First-principles data

r2SCAN run on Ca5Sn (space group Cmmm) finished: number of electrons in occupied 5s states per Sn atom = 1.8, mean energy of the filled tin 5s states measured from the Fermi level = -7.00 eV, number of electrons in occupied 5p states per Sn atom = 4.5, mean energy of the filled tin 5p states measured from the Fermi level = -1.64 eV
r2SCAN+U run on CaLa₂FeO₆ (calcium lanthanum iron oxide) (space group P1̄, no. 2) finished: number of electrons in occupied 5d states per La atom = 1.2, barycentre of the filled part of the La 5d band referenced to the valence band edge E_v = -2.70 eV, number of electrons in occupied 4f states per La atom = 0.2, barycentre of the filled part of the La 4f band referenced to the valence band edge E_v = -1.89 eV, number of electrons in occupied 3d states per Fe atom = 5.8, barycentre of the filled part of the Fe 3d band referenced to the valence band edge E_v = -3.87 eV
r2SCAN run on C₃Hf₄S₃Ti₂ (space group C2/c, no. 15) finished: number of electrons in occupied 5d states per Hf atom = 3.0, number of electrons in occupied 3d states per Ti atom = 2.8, mean energy of the filled titanium 3d states measured from the Fermi level = -3.00 eV, number of electrons in occupied 2p states per C atom = 3.4, mean energy of the filled carbon 2p states measured from the Fermi level = -3.90 eV, number of electrons in occupied 3p states per S atom = 4.6
r2SCAN run on SrPd4As6 (space group C2/c) finished: number of electrons in occupied 4d states per Pd atom = 9.1, mean energy of the filled palladium 4d states measured from the Fermi level = -3.65 eV, number of electrons in occupied 4s states per As atom = 1.7, mean energy of the filled arsenic 4s states measured from the Fermi level = -11.12 eV, number of electrons in occupied 4p states per As atom = 3.5, mean energy of the filled arsenic 4p states measured from the Fermi level = -3.44 eV
r2SCAN run on Ba-Rh-In compound BaRh₂In₂ (space group C2/m, no. 12) finished: number of electrons in occupied 5p states per In atom = 2.1, mean energy of the filled indium 5p states measured from the Fermi level = -2.51 eV
r2SCAN run on CaYAl₃O₇ (calcium yttrium aluminum oxide) (space group Cmm2, no. 35) finished: number of electrons in occupied 4d states per Y atom = 1.1, barycentre of the filled part of the Y 4d band referenced to the valence band edge E_v = -2.20 eV, number of electrons in occupied 3p states per Al atom = 0.7, barycentre of the filled part of the Al 3p band referenced to the valence band edge E_v = -2.94 eV, number of electrons in occupied 2p states per O atom = 5.2, barycentre of the filled part of the O 2p band referenced to the valence band edge E_v = -1.86 eV
r2SCAN run on Nb-Fe-Ni compound NbFe₄Ni₁₅ (space group P4/mmm, no. 123) finished: number of electrons in occupied 4d states per Nb atom = 4.4, mean energy of the filled niobium 4d states measured from the Fermi level = -3.69 eV, number of electrons in occupied 3d states per Fe atom = 6.5, mean energy of the filled iron 3d states measured from the Fermi level = -3.87 eV, number of electrons in occupied 3d states per Ni atom = 8.8, mean energy of the filled nickel 3d states measured from the Fermi level = -2.45 eV
r2SCAN run on Ba₄GaNbO₈ (barium gallium niobium oxide) (space group P2₁/c, no. 14) finished: number of electrons in occupied 5p states per Ba atom = 5.9, barycentre of the filled part of the Ba 5p band referenced to the valence band edge E_v = -10.45 eV, number of electrons in occupied 4s states per Ga atom = 0.5, barycentre of the filled part of the Ga 4s band referenced to the valence band edge E_v = -4.68 eV, number of electrons in occupied 4p states per Ga atom = 0.9, barycentre of the filled part of the Ga 4p band referenced to the valence band edge E_v = -2.25 eV
r2SCAN run on Y2Pt3AuSn4 (space group P-4m2) finished: number of electrons in occupied 4d states per Y atom = 2.0, mean energy of the filled yttrium 4d states measured from the Fermi level = -2.31 eV, number of electrons in occupied 5d states per Pt atom = 9.1, mean energy of the filled platinum 5d states measured from the Fermi level = -3.73 eV, number of electrons in occupied 5d states per Au atom = 9.6, mean energy of the filled gold 5d states measured from the Fermi level = -5.28 eV
r2SCAN run on BaAgZnSn2 (space group I-4m2) finished: number of electrons in occupied 5s states per Sn atom = 1.6, mean energy of the filled tin 5s states measured from the Fermi level = -7.42 eV, number of electrons in occupied 5p states per Sn atom = 3.6, mean energy of the filled tin 5p states measured from the Fermi level = -2.41 eV
r2SCAN run on Nb₈Fe₂PdSb₄ (niobium iron palladium antimonide) (space group I4̄2m, no. 121) finished: number of electrons in occupied 5s states per Sb atom = 1.4, mean energy of the filled antimony 5s states measured from the Fermi level = -10.59 eV, number of electrons in occupied 5p states per Sb atom = 3.5, mean energy of the filled antimony 5p states measured from the Fermi level = -3.97 eV
r2SCAN+rVV10 run on C₁₂H₁₄Cl₂Te (space group P1̄, no. 2) finished: number of electrons in occupied 3p states per Cl atom = 5.5, barycentre of the filled part of the Cl 3p band referenced to the valence band edge E_v = -1.77 eV
r2SCAN+rVV10 run on PdSeTe₂Y₄ (space group P2/m, no. 10) finished: number of electrons in occupied 5p states per Te atom = 4.6, mean energy of the filled tellurium 5p states measured from the Fermi level = -4.06 eV, number of electrons in occupied 4p states per Se atom = 4.6, mean energy of the filled selenium 4p states measured from the Fermi level = -4.90 eV
r2SCAN run on FeNi₂AuN (iron nickel gold nitride) (space group P4/mmm, no. 123) finished: number of electrons in occupied 2p states per N atom = 4.4, mean energy of the filled nitrogen 2p states measured from the Fermi level = -6.31 eV
r2SCAN run on Pd-Zr-In compound Pd₂ZrIn (space group P6₃/mmc, no. 194) finished: number of electrons in occupied 5p states per In atom = 2.3, mean energy of the filled indium 5p states measured from the Fermi level = -2.84 eV
r2SCAN run on ZrTiCSe (space group P63mc) finished: number of electrons in occupied 4d states per Zr atom = 3.0, mean energy of the filled zirconium 4d states measured from the Fermi level = -3.48 eV, number of electrons in occupied 3d states per Ti atom = 2.8, mean energy of the filled titanium 3d states measured from the Fermi level = -2.87 eV, number of electrons in occupied 2p states per C atom = 3.4, mean energy of the filled carbon 2p states measured from the Fermi level = -3.48 eV
r2SCAN run on La-Ni-Cu compound La₂Ni₂Cu₃ (space group C2/m, no. 12) finished: number of electrons in occupied 5d states per La atom = 2.3, mean energy of the filled lanthanum 5d states measured from the Fermi level = -2.34 eV, number of electrons in occupied 4f states per La atom = 0.2, mean energy of the filled lanthanum 4f states measured from the Fermi level = -1.90 eV, number of electrons in occupied 3d states per Ni atom = 8.9, mean energy of the filled nickel 3d states measured from the Fermi level = -1.81 eV
r2SCAN run on Fe-Ni-Pt compound Fe₂NiPt₈ (space group C2/m, no. 12) finished: number of electrons in occupied 3d states per Fe atom = 6.4, mean energy of the filled iron 3d states measured from the Fermi level = -3.88 eV, number of electrons in occupied 3d states per Ni atom = 8.7, mean energy of the filled nickel 3d states measured from the Fermi level = -1.95 eV, number of electrons in occupied 5d states per Pt atom = 9.0, mean energy of the filled platinum 5d states measured from the Fermi level = -3.55 eV
r2SCAN run on Mg₅Ag₆Ge (magnesium silver germanide) (space group Immm, no. 71) finished: number of electrons in occupied 4d states per Ag atom = 9.9, mean energy of the filled silver 4d states measured from the Fermi level = -5.51 eV, number of electrons in occupied 4s states per Ge atom = 1.8, mean energy of the filled germanium 4s states measured from the Fermi level = -8.45 eV, number of electrons in occupied 4p states per Ge atom = 3.6, mean energy of the filled germanium 4p states measured from the Fermi level = -3.34 eV
r2SCAN run on Ca-Pd-In compound CaPd₅In₂ (space group Immm, no. 71) finished: number of electrons in occupied 4d states per Pd atom = 9.5, mean energy of the filled palladium 4d states measured from the Fermi level = -2.77 eV, number of electrons in occupied 5s states per In atom = 1.3, mean energy of the filled indium 5s states measured from the Fermi level = -5.49 eV, number of electrons in occupied 5p states per In atom = 1.8, mean energy of the filled indium 5p states measured from the Fermi level = -3.12 eV
r2SCAN run on BiSi₃Zr₅ (space group P6₃/mcm, no. 193) finished: number of electrons in occupied 4d states per Zr atom = 3.2, mean energy of the filled zirconium 4d states measured from the Fermi level = -1.95 eV, number of electrons in occupied 3p states per Si atom = 3.0, mean energy of the filled silicon 3p states measured from the Fermi level = -2.61 eV, number of electrons in occupied 6s states per Bi atom = 1.5, mean energy of the filled bismuth 6s states measured from the Fermi level = -12.08 eV
r2SCAN run on Hg2SnF8 (space group C2/m) finished: number of electrons in occupied 2p states per F atom = 5.7, barycentre of the filled part of the F 2p band referenced to the valence band edge E_v = -2.52 eV
r2SCAN+rVV10 run on La2GaP (space group Cmcm) finished: number of electrons in occupied 5d states per La atom = 2.0, number of electrons in occupied 4f states per La atom = 0.1, mean energy of the filled lanthanum 4f states measured from the Fermi level = -1.62 eV, number of electrons in occupied 4s states per Ga atom = 1.1, mean energy of the filled gallium 4s states measured from the Fermi level = -5.74 eV, number of electrons in occupied 4p states per Ga atom = 2.3
r2SCAN run on Sc-Hf-Al compound Sc₄HfAl₃ (space group P4/mmm, no. 123) finished: number of electrons in occupied 3d states per Sc atom = 1.9, mean energy of the filled scandium 3d states measured from the Fermi level = -1.59 eV, number of electrons in occupied 5d states per Hf atom = 3.1, mean energy of the filled hafnium 5d states measured from the Fermi level = -1.13 eV, number of electrons in occupied 3p states per Al atom = 2.4, mean energy of the filled aluminum 3p states measured from the Fermi level = -2.52 eV